Simulation summary

compound & symmetry & system & method & remark & result \\
\hline
TiSiO₄ & P-42₁m & (100)-oriented surface, 4.4 Å thick & GW (G0W0 from r2SCAN) & - & calculated E_g^dir 6.706 eV \\
KTlCl₄ & I4₁/a & (001)-oriented surface, 11.3 Å thick & HSE06 hybrid DFT & - & calculated bandgap 4.06 eV \\
Zr2PtNi3Si4 & P-4m2 & neutral Zr vacancy, 40-atom cell, from the pure elements & MACE-MPA-0 (machine-learned potential) & - & E_form 3.68 eV \\
Pd₅Se₄ & P2₁/c & (100)-oriented surface, 12.9 Å thick & HSE06 hybrid DFT & - & workfunction 5.42 eV \\
Tl₂Se₃ & P-1 & substitutional As on the Se site (As_Se) (site 2 of 2), on 1 of 18 sublattice sites & DFT (PBEsol) & doubtful & total magnetization of the cell 0.120 Bohr magnetons; maximum local spin moment 0.018 Bohr magnetons \\
ScPdAg & Cmcm & - & HSE06 hybrid DFT & - & electronic DOS in a window of about ±0.4 eV centered on the Fermi energy 0.378 states/eV per atom \\
Nb₃Al₂C & P4₁32 & substitutional Cr on the Nb site (Cr_Nb), on 1 of 24 sublattice sites & r2SCAN+rVV10 & doubtful: the moment doesn't fit the electron count, so bands are partly filled on this k-mesh & total magnetization of the cell 2.401 Bohr magnetons; maximum local spin moment 2.334 Bohr magnetons \\
AgCuIn₂Bi₂ & F222 & (110)-oriented surface, 4.8 Å thick & r2SCAN meta-GGA & - & electronic DOS in a window of about ±0.2 eV centered on the Fermi energy 0.229 states/eV per atom \\
ZrSnTe4 & Cmc21 & sheet, 2 layers & rev-vdW-DF2 & - & ionization potential 4.72 eV \\
GaAl5P3As3 & Pm & neutral P-on-As antisite (site 2 of 3), 24-atom cell & HSE06 hybrid DFT & - & calculated largest spacing between adjacent energy levels near the Fermi level 2.142 eV; calculated energy gap between occupied and unoccupied states 2.142 eV \\
In₂Ga₃Sb₅ & I-4m2 & (100)-oriented surface, 8.9 Å thick & HSE06 hybrid DFT & - & conduction band minimum below the vacuum level 3.82 eV \\
Y₂Co₃Ge & P6₃/mmc & (10-10)-oriented surface, 13.4 Å thick & DFT (PBEsol) & - & specific surface energy 1.73 J/m^2 \\